Calculated properties

cubic yttrium oxide, nitrogen–silicon complex (N_O–Si_Y), ground-state structure at each charge state q; HSE06 (remark: not checked against measurements); Ω_rel at q = 0: -12.4 Å³; (dE_f/dε_∥)_min over orientations, (001) biaxial strain, tension positive, q = 0: 79 meV/%; biaxial strain coefficient of the defect formation energy ((001) plane, tensile positive), highest value over all orientations, charge state 0: 140 meV/%; strain derivative of the defect formation energy for uniaxial stress along [110] (tensile strain positive), charge state 0, minimum over defect orientations: 11 meV/%; strain derivative of the defect formation energy for uniaxial stress along [110] (tensile strain positive), charge state 0, maximum over defect orientations: 63 meV/%
wurtzite GaN [P63mc], B on Ga's site next to Zn on Ga's site, in its lowest form at each charge; r2SCAN (remark: not checked against measurements); relaxation volume for q = -1, EF at the VBM: -11.6 Å³; relaxation volume of the defect with charge -1, electron chemical potential at the CBM: -17.4 Å³; dΔE_f/dε for (001) in-plane biaxial strain (positive in tension), q = -1, εF = 0 at the VBM: 246 meV/%; strain derivative of the defect formation energy for uniaxial stress along [100] (tensile strain positive), charge state -1, EF at the VBM, minimum over defect orientations: 70 meV/%; upper limit over orientations of the formation energy vs. tensile strain slope, uniaxial stress along [100], charge -1, Fermi energy at the valence band edge: 92 meV/%
m-hafnium oxide, lutetium–sulfur complex (Lu_Hf–S_O), ground-state structure at each charge state q; DD-r2SCAN (remark: not checked against measurements); relaxation volume for q = +1, EF at the VBM: 15.6 Å³; relaxation volume of the defect with charge +1, electron chemical potential at the CBM: 16.9 Å³; dΔE_f/dε for (001) in-plane biaxial strain (positive in tension), q = +1, εF = 0 at the VBM: -270 meV/%; dE_f/dε (uniaxial stress ∥ [100], tensile ε > 0, q = +1, EF = E_VBM): -167 meV/%
sapphire (alumina), carbon–carbon complex (C_O–C_O), ground-state structure at each charge state q; HSE06 (remark: not checked against measurements); relaxation volume for q = +2, EF at the VBM: 11.3 Å³; relaxation volume of the defect with charge +2, electron chemical potential at the CBM: 27.7 Å³; dΔE_f/dε for (001) in-plane biaxial strain (positive in tension), q = +2, εF = 0 at the VBM: -163 meV/%; strain derivative of the defect formation energy for uniaxial stress along [100] (tensile strain positive), charge state +2, EF at the VBM, minimum over defect orientations: -86 meV/%; upper limit over orientations of the formation energy vs. tensile strain slope, uniaxial stress along [100], charge +2, Fermi energy at the valence band edge: -41 meV/%